DFT results

[r2SCAN+rVV10] Cs2CdO2 (C2/m, #12): density-of-states mass of conduction electrons = 0.55 m_e, effective density of states for electrons at T = 300 K = 1e+19 cm⁻³, energy of the next conduction band above the lowest one = 1.53 eV, effective mass of holes = 4.5 m_e, valence-band density-of-states effective mass = 7.6 m_e, NV (300 K) = 5.3e+20 cm⁻³
[r2SCAN+rVV10] RbTlI2 (R-3m): density-of-states mass of conduction electrons = 0.49 m_e, effective density of states for electrons at T = 300 K = 8.7e+18 cm⁻³, energy of the next conduction band above the lowest one = 1.30 eV, effective mass of holes = 2.9 m_e, valence-band density-of-states effective mass = 4.8 m_e, NV (300 K) = 2.6e+20 cm⁻³
[r2SCAN] Rb5VO4F2 (Amm2, #38): density-of-states mass of conduction electrons = 0.71 m_e, effective density of states for electrons at T = 300 K = 1.5e+19 cm⁻³, energy of the next conduction band above the lowest one = 0.26 eV, effective mass of holes = 5.8 m_e, valence-band density-of-states effective mass = 16 m_e, NV (300 K) = 1.5e+21 cm⁻³
[r2SCAN] GdMo2SbO9 (C2/c, #15): density-of-states mass of conduction electrons = 3.0 m_e, effective density of states for electrons at T = 300 K = 1.3e+20 cm⁻³, energy offset of the next same-spin conduction band = 0.00 eV, ΔE from CBM to opposite-spin CBM = 0.02 eV, effective mass of holes = 14 m_e, valence-band density-of-states effective mass = 8.7 m_e
[r2SCAN+U] CsMgMoF6 (Imma): density-of-states mass of conduction electrons = 1.5 m_e, effective density of states for electrons at T = 300 K = 4.4e+19 cm⁻³, energy offset of the next same-spin conduction band = 0.65 eV, ΔE from CBM to opposite-spin CBM = 0.24 eV, effective mass of holes = 4.3 m_e, valence-band density-of-states effective mass = 4.6 m_e
[r2SCAN+rVV10] Cs2AgSbBr6 double perovskite (Fm-3m, #225): density-of-states mass of conduction electrons = 0.71 m_e, effective density of states for electrons at T = 300 K = 1.5e+19 cm⁻³, energy of the next conduction band above the lowest one = 2.17 eV, effective mass of holes = 0.36 m_e, valence-band density-of-states effective mass = 1.0 m_e, NV (300 K) = 2.6e+19 cm⁻³
[r2SCAN+rVV10] C3H6N8O (P2_1/c, #14): density-of-states mass of conduction electrons = 20 m_e, effective density of states for electrons at T = 300 K = 2.3e+21 cm⁻³, energy of the next conduction band above the lowest one = 0.00 eV, effective mass of holes = 7.0 m_e, valence-band density-of-states effective mass = 6.9 m_e, NV (300 K) = 4.6e+20 cm⁻³
[r2SCAN+U] MgCoAs2O7 (P2_1/c, #14): density-of-states mass of conduction electrons = 0.45 m_e, effective density of states for electrons at T = 300 K = 7.5e+18 cm⁻³, energy offset of the next same-spin conduction band = 0.54 eV, effective mass of holes = 15 m_e, valence-band density-of-states effective mass = 13 m_e, NV (300 K) = 1.2e+21 cm⁻³
[r2SCAN+rVV10] C11H12N2O (P2_1, #4): density-of-states mass of conduction electrons = 4.8 m_e, effective density of states for electrons at T = 300 K = 2.7e+20 cm⁻³, energy of the next conduction band above the lowest one = 0.16 eV, effective mass of holes = 15 m_e, valence-band density-of-states effective mass = 12 m_e, NV (300 K) = 1.1e+21 cm⁻³
[r2SCAN+rVV10] Na3Ag2Br5 (I4/mmm): density-of-states mass of conduction electrons = 0.30 m_e, effective density of states for electrons at T = 300 K = 4.1e+18 cm⁻³, energy of the next conduction band above the lowest one = 1.12 eV, effective mass of holes = 0.67 m_e, valence-band density-of-states effective mass = 3.0 m_e, NV (300 K) = 1.3e+20 cm⁻³
[r2SCAN+rVV10] CaThCl6 (R-3, #148): density-of-states mass of conduction electrons = 32 m_e, effective density of states for electrons at T = 300 K = 4.6e+21 cm⁻³, energy of the next conduction band above the lowest one = 0.08 eV, effective mass of holes = 6.4 m_e, valence-band density-of-states effective mass = 20 m_e, NV (300 K) = 2.2e+21 cm⁻³
[r2SCAN] Mg2InNbN4 (Pmn2_1, #31): density-of-states mass of conduction electrons = 1.6 m_e, effective density of states for electrons at T = 300 K = 4.9e+19 cm⁻³, energy of the next conduction band above the lowest one = 0.96 eV, effective mass of holes = 2.9 m_e, valence-band density-of-states effective mass = 5.9 m_e, NV (300 K) = 3.6e+20 cm⁻³
[r2SCAN+rVV10] Pd(O2)Cl2 (P-1, #2): density-of-states mass of conduction electrons = 8.8 m_e, effective density of states for electrons at T = 300 K = 6.5e+20 cm⁻³, energy offset of the next same-spin conduction band = 0.00 eV, effective mass of holes = 2.6 m_e, valence-band density-of-states effective mass = 4.4 m_e, NV (300 K) = 2.3e+20 cm⁻³
[r2SCAN+rVV10] Sr3Ce2HfP6 (C2/m, #12): density-of-states mass of conduction electrons = 3.4 m_e, effective density of states for electrons at T = 300 K = 1.5e+20 cm⁻³, energy of the next conduction band above the lowest one = 0.00 eV, effective mass of holes = 0.91 m_e, valence-band density-of-states effective mass = 1.5 m_e, NV (300 K) = 4.8e+19 cm⁻³
[r2SCAN+rVV10] K2DyTmSe4 (P2/m): density-of-states mass of conduction electrons = 1.1 m_e, effective density of states for electrons at T = 300 K = 3.1e+19 cm⁻³, energy of the next conduction band above the lowest one = 0.01 eV, effective mass of holes = 0.68 m_e, valence-band density-of-states effective mass = 1.3 m_e, NV (300 K) = 3.8e+19 cm⁻³
[r2SCAN+rVV10] CsLiTcBr6 (P312, #149): density-of-states mass of conduction electrons = 12 m_e, effective density of states for electrons at T = 300 K = 1e+21 cm⁻³, energy offset of the next same-spin conduction band = 0.00 eV, effective mass of holes = 30 m_e, valence-band density-of-states effective mass = 11 m_e, NV (300 K) = 9.5e+20 cm⁻³